Simulation summary

| Crystal | Space group | Functional | K_0 [GPa] |
|---|---|---|---|
| Ca2Al2O5 | Fmmm | DFT-PBEsol | 141 |
| tetragonal Ag₂ZnVTe₄ | I-4, no. 82 | PET-OMat-S (machine-learned potential) | 42 |
| monoclinic CaPbGa₂O₅ | Cm, no. 8 | DFT-PBEsol | 129 |
| monoclinic SrCd₅O₆ | C2/m, no. 12 | DFT-PBEsol | 132 |
| rhombohedral BeZn₃STe₃ | R3m, no. 160 | MACE-MPA-0 (machine-learned potential) | 50 |
| PdAlTe4 | C2/m | DFT-PBEsol | 60 |
| K2Tl3InI6 | C2 | PET-OMAD-S (machine-learned potential) | 15 |
| orthorhombic ordered Cs₂CdSn₀.₅Si₀.₅ | Amm2, no. 38 | DFT-PBEsol | 13 |
| monoclinic Pb₅CdSe₆ | C2/m, no. 12 | PET-MAD-S 1.6 (machine-learned potential) | 48 |
| orthorhombic Sr₂MgP₂ | Cmc2₁, no. 36 | DFT-PBEsol | 47 |
| cubic TiCu₄Al | F-43m, no. 216 | DFT-PBEsol | 154 |
| trigonal Zr₅MoN₆ | P-3m1, no. 164 | DFT-PBEsol | 281 |